First-principles data

| formula | symmetry | system | functional | remark | result |
|---|---|---|---|---|---|
| InAl5Te3Se3 | Cm | - | MS1 | doubtful: it includes the strain energy of another functional's geometry | E_form -0.6 eV/atom |
| CrMoF6 | R-3 | neutral Mo-on-Cr antisite, 32-atom cell | GAM | - | net spin magnetisation per cell 24 Bohr magnetons; maximum site-projected spin moment 3.089 Bohr magnetons |
| TiMoCoAl | F-43m | point defect W_{Mo}, substituted fraction x = 1/8 | r²SCAN | - | substitutional energy 0.3 eV |
| ordered In0.25Al0.75P | P-4m2 | neutral point defect Vac_{In}, supercell size: 64 atoms | TM | - | net spin magnetisation per cell 1 Bohr magnetons; maximum site-projected spin moment 0.088 Bohr magnetons |